Task: estimate the GGA-PBEsol result for the (001) surface of Zr8Au [I4/mmm] (8.4 Å film).
Answer: γ_surf 1.62 J m⁻²

Q: What does r²SCAN give for the (100) surface of Pb3Sn2SeTe4 [Imm2] (8.9 Å film)?
A: The γ_surf is 0.24 J m⁻².

Task: estimate the PET-OMat-S (machine-learned potential) result for the (100) surface of VPd5Au2 [I4/mmm] (9.8 Å film).
Answer: γ_surf 1.47 J m⁻²

Task: estimate the DFT-LDA result for the (100) surface of Fe2NiGa [I4/mmm] (5.2 Å film) (remark: doubtful: it includes the strain energy of another functional's geometry).
Answer: γ_surf 2.83 J m⁻²

Q: What does optB88-vdW give for the (100) surface of Hf2Zr2CN [Cmmm] (15.1 Å film) (remark: doubtful: it includes the strain energy of another functional's geometry)?
A: The γ_surf is 2.27 J m⁻².

Task: estimate the HISS result for the α-vanadium(V) oxide (100) surface [Pmmn] (5.3 Å film) (remark: doubtful: it includes the strain energy of another functional's geometry).
Answer: γ_surf 0.33 J m⁻²

Q: What does SevenNet-l3i5 (machine-learned potential) give for the (100) surface of BaAlSiF [P4/nmm] (8.4 Å film)?
A: The γ_surf is 0.53 J m⁻².

Q: What does MS0 give for the ScZr2Ni2 (100) surface [P4/mbm] (7.3 Å film) (remark: doubtful: it includes the strain energy of another functional's geometry)?
A: The γ_surf is 1.75 J m⁻².

Task: estimate the HSE result for the KPrS2 (11-20) surface [R-3m] (4.1 Å film) (remark: doubtful: it includes the strain energy of another functional's geometry).
Answer: γ_surf 0.24 J m⁻²

Q: What does r²SCAN give for the (010) surface of Cu4ZnAl [C2/m] (3.5 Å film)?
A: The γ_surf is 1.65 J m⁻².

Task: estimate the SevenNet-0 (machine-learned potential) result for the rock-salt zirconium mononitride (001) surface [Fm-3m] (6.8 Å film).
Answer: γ_surf 1.34 J m⁻²

Q: What does TM give for the CdSn4Se5 (110) surface [I4/m] (13.2 Å film) (remark: doubtful: it includes the strain energy of another functional's geometry)?
A: The γ_surf is 0.29 J m⁻².

Task: estimate the BEEF-vdW result for the (110) surface of Mn2CoAl [P4mm] (4.0 Å film) (remark: doubtful: it includes the strain energy of another functional's geometry).
Answer: γ_surf 1.79 J m⁻²

Q: What does optPBE-vdW give for the CoCu3Sn6 (001) surface [P21/c] (18.2 Å film) (remark: doubtful: it includes the strain energy of another functional's geometry)?
A: The γ_surf is 0.73 J m⁻².

Task: estimate the HSE result for the Ba2HgSb2 (100) surface [Cmc21] (9.7 Å film).
Answer: γ_surf 0.51 J m⁻²

Task: estimate the AM05 result for the LiSrP (11-20) surface [P63/mmc] (4.3 Å film) (remark: doubtful: it includes the strain energy of another functional's geometry).
Answer: γ_surf 0.76 J m⁻²

Task: estimate the TM result for the HCoO2 (10-10) surface [R-3m] (5.8 Å film) (remark: doubtful: it includes the strain energy of another functional's geometry).
Answer: γ_surf 2.67 J m⁻²

Task: estimate the r2SCAN+D3(BJ)-ATM result for the CaAgGa4 (110) surface [C2/m] (10.2 Å film) (remark: doubtful: the cells may differ in a second way, such as a distortion that only some of them made, so their differences needn't come from the stated change).
Answer: γ_surf 0.88 J m⁻²

Task: estimate the DFT-LDA result for the (100) surface of Cd2SnGeAs4 [I-42m] (8.8 Å film) (remark: doubtful: it includes the strain energy of another functional's geometry).
Answer: γ_surf 0.78 J m⁻²

Q: What does r²SCAN give for the CaIrFeGe2 (100) surface [I-4m2] (6.1 Å film) (remark: doubtful: it includes the strain energy of another functional's geometry)?
A: The γ_surf is 1.28 J m⁻².

Q: What does r2SCAN+SOC give for the TiNb2 (101) surface [I4/mmm] (12.4 Å film)?
A: The γ_surf is 2.07 J m⁻².

Task: estimate the DFT-LDA result for the (101) surface of CaY2O2 [I4/mmm] (11.3 Å film) (remark: doubtful: it includes the strain energy of another functional's geometry).
Answer: γ_surf 0.87 J m⁻²

Q: What does MS1 give for the MoZn3 (111) surface [Pm-3m] (8.8 Å film) (remark: doubtful: it includes the strain energy of another functional's geometry)?
A: The γ_surf is 2.02 J m⁻².

Task: estimate the GGA-PBEsol result for the (10-10) surface of ZrIrP [P-62m] (16.6 Å film) (remark: doubtful: the cell's symmetry or starting geometry may have kept it from a lower structure).
Answer: γ_surf 2.36 J m⁻²